Computed values

PW6B95-D3(BJ)//ωB97X-D3(BJ) gives the gas-phase ligand exchange MoH2Cl2 + SiH4 → MoH3Cl + SiH3Cl (remark: not checked against measurements) a reaction enthalpy at 298 K of 68.3 kJ/mol.
PBEsol ΔSCF on r²SCAN+rVV10 geometries predicts that a Nb atom (bonded to 5 Cl, and to O of the surface) of intact adsorbed NbCl5 on hydroxylated α-Al2O3(0001) slab carrying 15.3 bridging OH groups per square nanometer of surface (adsorbed at a surface density of 0.73 × 10¹⁴ per cm²) (remark: not checked against measurements; a bond of the surface opens; less sure, as electrons probably drifted into a level that the hole pulls down; less sure for a transition metal in a compound) has a core-level Nb 3d5/2 binding-energy shift (relative to Nb bonded to 5 Cl in gaseous NbCl5) of -2.70 eV.
DFT-PBEsol predicts that the band of the in-plane vibration of H bonded to three Ru (the higher in wavenumber of 2 such; 6 modes per cell) at the reacting site after the step SiH2* → SiH* + H* (earlier: SiH4 dissociates at its bond to H, then the fragment gives H to the face) on pristine Ru(0001) slab (cell area 1.0 nm²) (remark: not checked against measurements; one H had left the Si atom beforehand, which the equation doesn't show; the product may have lower forms) has an infrared intensity (per cell, field normal to the surface) of 1.0 km/mol.
DFT (r2SCAN) predicts that Fe at the Σ19 (116)[1-10] symmetric tilt grain boundary in bcc Mo (substituting for Mo 2.3 Å from the boundary plane, one solute atom per 0.61 nm²) (remark: this method missed its lab check) has a segregation energy from a substitutional site in bulk Mo (negative if bound) of -0.18 eV.
RPBE predicts that cubic gallium nitride (GaN) in F-43m (tensile axis ∥ [111], all other σij = 0) (remark: the same calculation in r2SCAN missed its lab check) has an ideal tensile strength (first peak of the true stress) of 26.2 GPa.
DFT-PBEsol gives perovskite KTaO3 ((111) film at +2% biaxial strain, space group Cm, pseudocubic axes a ≤ b ≤ c) (remark: not checked against measurements) a lattice constant a of 4.020 Å, a lattice constant b of 4.020 Å, a lattice constant c of 4.026 Å, a volume per formula unit of 65.01 Å³, a mean bond angle at the anions that join octahedra of 176.0 degrees and a largest deviation of a cell angle from 90° of 1.3 degrees.
RPBE ΔSCF on r²SCAN+rVV10 geometries predicts that a surface Ru atom (bonded to 6 Al and 4 Ru, and to 2 C of the adsorbate; 0.2 Å above the adsorbate-free surface's top heavy atom) beside intact adsorbed NiCp2 on bare (110) face of RuAl (adsorbed at a surface density of 1.00 × 10¹⁴ per cm²) (remark: its lab check passed, but had no case like this; partly dissociated, with a bond stretched by over 18%) has a core-level Ru 3d5/2 binding-energy shift (relative to the substrate's own line) of 0.31 eV.
DFT (r2SCAN) gives an extra Cr atom in hydrogenated amorphous silicon nitride (SiN:H) with 20% H (charge 0, mean over cells) (remark: not checked against measurements; the glass is a bond-switching model; a lower path may be missing; the guest binds to a flaw of the glass in some cells) a barrier to migrate 10 Å from its lowest site of 2.66 eV.
r²SCAN+rVV10 predicts that a shorted capacitor of wurtzite Al0.67Sc0.33N (0001) between Si-ended CoSi2(111) electrodes (8 cation planes thick, ordered alloy with zigzag chains of the rarer cation, fluorite-type CoSi2 strained to fit the film, abrupt single-domain model, polarized from bottom to top, with one N vacancy in the outermost layer at the bottom interface, one per 83 Å², neutral cell, planes counted from the interface that the polarization points away from) (remark: not checked against measurements; an electrode reconstructed) has a mean cation Bader charge in cation plane 1 of 2.05 e, a mean cation Bader charge in cation plane 2 of 2.23 e, a mean cation Bader charge in cation plane 3 of 2.23 e, a mean cation Bader charge in cation plane 4 of 2.23 e, a mean cation Bader charge in cation plane 5 of 2.23 e and a mean cation Bader charge in cation plane 6 of 2.23 e.
TASK on r²SCAN geometries gives Tl-substituted In2O3 (Ia-3, 1.56% of In atoms replaced, dopant density 4.8×10²⁰ cm⁻³) (ordered array of neutral impurities, 6 nearest-neighbor O, pure host's r2SCAN lattice, local symmetry 2, spin-orbit coupling neglected) (remark: not checked against measurements; another form is close in energy, and other methods may prefer it) a number of free carriers per dopant in the host's bands of 0.00.
ωB97M-V on a saddle from the learned potential OrbMol-v2 predicts that the gas-phase protolysis Rh(hfac)(CO)2 + (CH3)2NNH2 → Rh(CH3N(CH3)NH)(CO)2 + Hhfac (Hhfac: hexafluoroacetylacetone (enol), hfac: hexafluoroacetylacetonate) (remark: not checked against measurements; DFT didn't confirm this saddle) has a transition-state electronic energy relative to the separated reactants (singlet path, step 2 of 2) of 24.6 kJ/mol.
hybrid DFT (HSE06) gives N_O near the Al2O3/GaN(0001) interface (interface 1, GaN (0001) (Ga face)/amorphous Al2O3, d = 2.7 Å into the Al2O3, site bonded to 3 Al atoms) (remark: one site in one model; this method missed its lab check) a transition level above valence band of GaN (0/-1) of 1.48 eV, a transition level below conduction band of GaN (0/-1) of 1.73 eV, a transition level above valence band of amorphous Al2O3 (0/-1) of 2.18 eV and a transition level below conduction band of amorphous Al2O3 (0/-1) of 3.25 eV.
transition-state theory on RPBE gives a single hafnium atom on the (100) face of iron (remark: the same calculation in r2SCAN+rVV10 missed its lab check on barriers; the prefactor is assumed, and may be tenfold off) a rate per path of exchange with a surface atom (25 °C) of 1.3 s⁻¹, a rate per path of exchange with a surface atom (100 °C) of 350 s⁻¹, a rate per path of exchange with a surface atom (250 °C) of 210000 s⁻¹ and a rate per path of exchange with a surface atom (400 °C) of 7.1e+06 s⁻¹.
hybrid DFT (HSE06) predicts that an O vacancy near the interface of amorphous La2O3 on amorphous SiO2 (5.9 Å into the amorphous SiO2 from interface 1, total charge +1, reaction: Si-H-Si → Si-Si + H on a nearby anion) (remark: one path at one site in one model; not checked against measurements) has a forward barrier of 2.33 eV.
optB88-vdW//rev-vdW-DF2 predicts that Ru(cyclo[C(CHCH3)CHCHCHCH]) adsorbed on Ru/Si-terminated CsCl-type RuSi(110) precovered with 12.3 Si per nm² (surface cell area 0.97 nm²) (remark: the same calculation in rev-vdW-DF2 missed its lab check on clean surfaces; the surface itself rearranges) has a formation energy (against Ru(s), CH4(g) and H2(g)) of 6.23 eV and a change in adsorption energy from the clean surface (positive if weaker) of -0.77 eV.
DFT (r2SCAN) gives iridium interstitial in amorphous TiSi2O6 (charge 0 e, most stable site in each amorphous cell, cell-averaged) (remark: not checked against measurements; a learned potential made the glass; the glass settled further in some cells) a solution energy (against bulk Ir) of 3.41 eV and a solution energy (against a free Ir atom) of -3.70 eV.
DD-PBE0 on HSE06 geometries gives Be on Al's site next to Ti on Al's site in wurtzite AlN in P63mc (charge -1, spin 1/2, about Cs symmetry, nucleus: N with 3 Al at 1.87 Å and 1 Ti at 2.14 Å, 2.14 Å from the atom with the most spin) an isotropic ¹⁴N hyperfine coupling a of -3.06 MHz, an axial ¹⁴N hyperfine coupling b (A∥ = a + 2b) of 1.07 MHz, a quadrupole coupling eQVzz/h of ¹⁴N of 0.27 MHz and a net spin on the atom (in its Voronoi cell) of 0.027 electrons.
transition-state theory on r²SCAN+rVV10 gives the reaction O-H* + B(OMe)3 → O-B(OMe)2* + MeOH (first ligand exchange) on α-cristobalite SiO2(101) with a single-silanol density of 4.9 nm⁻² (1.63 nm² supercell) (remark: this method missed its lab check on barriers) a log10 of the rate constant of crossing the barrier in s⁻¹ (from the adsorbed state, 100 °C) of -1.0, a log10 of the rate constant of crossing the barrier in s⁻¹ (from the adsorbed state, 200 °C) of 1.7, a log10 of the rate constant of crossing the barrier in s⁻¹ (from the adsorbed state, 300 °C) of 3.3 and a log10 of the rate constant of crossing the barrier in s⁻¹ (from the adsorbed state, 400 °C) of 4.5.
DD-r²SCAN gives Li on Zn's site next to Sn on Zn's site in wurtzite ZnO in P63mc (in its lowest form at each charge) (remark: not checked against measurements) a relaxation volume (charge +1, Fermi level at the valence band top) of 6.7 Å³, a relaxation volume (charge +1, Fermi level at the conduction band bottom) of 9.2 Å³, a slope of the formation energy with tensile biaxial strain in the (001) plane (charge +1, Fermi level at the valence band top) of -167 meV/%, a slope of the formation energy with tensile strain under uniaxial stress along [100] (charge +1, Fermi level at the valence band top, minimum over orientations) of -46 meV/% and a slope of the formation energy with tensile strain under uniaxial stress along [100] (charge +1, Fermi level at the valence band top, maximum over orientations) of -45 meV/%.
harmonic transition-state theory on optB88-vdW//rev-vdW-DF2 gives Al(CH3)ClI* → Al(CH3)I* + Cl* on θ-CuAl2(101) (Al/Cu-terminated) (remark: the same calculation in rev-vdW-DF2 missed its lab check on barriers) a log10 of the forward rate constant in s⁻¹ (200 °C) of 12.2, a log10 of the forward rate constant in s⁻¹ (300 °C) of 12.3, a log10 of the forward rate constant in s⁻¹ (400 °C) of 12.4, a log10 of the backward rate constant in s⁻¹ (300 °C, per site at unit coverages) of 12.5 and a log10 of the reaction probability per collision from the gas (300 °C) of 0.0.
ωB97M-V/C-PCM//B3LYP-D4 gives the aqueous cleavage of the Si-N bond of Si(NHSiH3)2(NH2)-NHSiH3 (a cluster model of silicon nitride) by acid hydrolysis with H3O⁺ (3 further explicit waters, etchant at 1 mol/L, associative path) (remark: this method missed its lab check) a Gibbs energy of the third intermediate relative to the separated reactants (adduct, 25 °C) of -19.2 kJ/mol and a Gibbs energy of the fourth intermediate relative to the separated reactants (adduct, 25 °C) of -27.2 kJ/mol.
a mean-field microkinetic model on optB88-vdW//rev-vdW-DF2 (worse than guessing on published processes) gives thermal ALD of IrAl on Al/Ir-terminated IrAl(110) from Ir(C2H4)2Cp, then AlCl3, then H2 (doses: 10 Pa for 2 s then 100 Pa for 10 s then 100 Pa for 10 s, with 5 s purges) (remark: this model missed its lab check; the model has no sink for the precursor's carbon, so any that stays limits growth; no growth of IrAl; that may be false, as this functional puts deposition too far uphill) a net Al growth per cycle (100 °C) of 0.00 atoms/nm² and a net Ir growth per cycle (100 °C) of 0.00 atoms/nm².
DFT (r2SCAN) predicts that a Ga atom (with a share of the trapped electrons; neighbours O at 1.87, 1.89, 1.96 and 1.98 Å; nearest metal In at 2.71 Å; 1.7 Å from the defect) at an O vacancy (charge 0; the missing O was bonded to 1 In and 2 Ga; nearest metals Ga at 1.7 Å, In at 1.8 Å, Ga at 2.4 Å, Ga at 3.4 Å and Ga at 3.4 Å) in amorphous In-Ga mixed oxide with a molar In-to-Ga ratio of 1:2 (remark: such values missed their lab check; a learned potential made the glass; it may ionize in a larger cell; the sign means little, as η is near 1) has a quadrupole coupling C_Q of ⁷¹Ga of 6.5 MHz and a field-gradient asymmetry η of 0.84.
DFT (r2SCAN) predicts that Fe migration by the interstitial mechanism in HfN in Fm-3m has a Bader charge of Fe (in the lowest state) of -1.45 e, a magnetic moment of Fe (in the lowest state) of 0 μB, a relaxation volume (in the lowest state) of 21.3 Å³, a shortest Fe-N distance (in the lowest state) of 1.79 Å and a shortest Fe-Hf distance (in the lowest state) of 2.28 Å.
hybrid DFT (HSE06) predicts that amorphous InGaZnO4 with an O vacancy, quenched at a rate of 3 K/ps (EF = E_CBM, μ = ½E(O2)) (remark: a learned potential made the glass; not checked against measurements) has a standard deviation over sites of the formation energy (charge +2) of 0.72 eV.
optB86b-vdW on r²SCAN geometries gives yttrium diffusion by exchange with a vacancy in hexagonal titanium silicon carbide (Ti3SiC2) in P6_3/mmc (Si-site substitutional–vacancy pair, vacancy also on the Si site) (remark: the same calculation in r2SCAN missed its lab check) an activation energy of diffusion at a fixed vacancy concentration of 1.02 eV.
HISS predicts that oxygen interstitial close to the amorphous HfO2/amorphous InGaZnO4 interface (at a depth of 5.5 Å in amorphous HfO2 from interface 2, bonded to 2 Hf + 1 O for q = +2 and to 3 Hf for q = -2) (remark: one site in one model; the defect moves or rebonds away from this site; its depth differs with its charge; the same calculation in HSE06 missed its lab check) has an effective correlation energy U (charge +1) of -0.41 eV and an effective correlation energy U (charge 0) of 1.18 eV.
rev-vdW-DF2 gives MeCp-precovered Rh(111) (1.9 ligands/nm²) with adsorbed CH3CHI (surface cell area 1.57 nm²) (remark: an adsorbed state may be short-lived) a shortest bond from adsorbate C to surface Rh of 2.02 Å, a shortest bond from adsorbate I to surface Rh of 2.73 Å, a longest C-H bond length within the adsorbate of 1.11 Å, a C-C bond length within the adsorbate of 1.51 Å and a C-I bond length within the adsorbate of 2.28 Å.
DD-r²SCAN predicts that a boron vacancy defect (v_B) in cubic boron nitride (BN) in F-43m (total magnetization (μB): 2 for q = -1, 1 for q = -2) has a transition level above valence band (-1/-2) of 3.24 eV and a transition level below conduction band (-1/-2) of 3.44 eV.
DLPNO-CCSD(T)/CBS//B3LYP-D4 plus ωB97M-V/SMD solvation with no outer waters predicts that the aqueous equilibrium [TiO(H2O)5]²⁺ + C6H6O ⇌ [Ti(C6H5O)(OH)(H2O)4]²⁺ + H2O (ligand, in any protonation state: phenolate) (remark: not checked against measurements, and ωB97M-V/SMD's mean absolute error on binding constants is 9.3 log units) has a log10 of the equilibrium constant at 25 °C of -8.4.
r²SCAN on HSE06 geometries gives a pair made of phosphorus replacing carbon and fluorine replacing carbon (P_C–F_C) in 4H-silicon carbide in P6_3mc (4H polytype, charge +1, spin 1/2, on the quasi-cubic site of C and the quasi-cubic site of C, about C1 symmetry, nucleus: Si with 3 C at 1.86 to 1.88 Å, with the most spin) (remark: the isotropic part lacks core polarization) an isotropic ²⁹Si hyperfine coupling a of -424 MHz and an axial ²⁹Si hyperfine coupling b (A∥ = a + 2b) of -54.7 MHz.
r²SCAN+rVV10 predicts that the ligand transfer F* + GaCl3 → Cl* + GaFCl2, which hands Cl to a top Li atom (originally bonded to 5 F) on LiF (100) surface (1.18 nm² surface cell) (remark: not checked against measurements) has an adsorption energy before reaction (negative if bound) of -1.34 eV and a reaction energy (from the separated reactants to the separated products, in the surface's lowest form found) of 0.64 eV.